Simulation summary

Calculations on a neutral In-site vacancy (V_In) in In4AsN3 [P-43m, cubic] (32-atom cell, μi = μi(pure element)) with GGA-PBEsol yield a defect formation energy of 1.54 eV.
With RPBE+D3, we obtain for the (110) face of ordered Sn0.5Ge0.25Si0.25 [C2/m, monoclinic] (H-capped slab of thickness 18.3 Å) an electron affinity (EA) of 4.11 eV.
Calculations on La on the Th site (La_Th) in barium thorium bromide BaThBr6 [Pmma, orthorhombic] (1/4 substitution) with rVV10 yield a ΔE_sub of 0.89 eV.
Calculations on the (100) face of Mo2CSi [Pmn2_1, orthorhombic] (d_slab = 7.5 Å) with r²SCAN yield a mean nearest-neighbour distance of 2.123 Å, a height difference between the highest and lowest nuclei in the film of 6.172 Å and a minimum nearest-neighbour distance of 1.916 Å.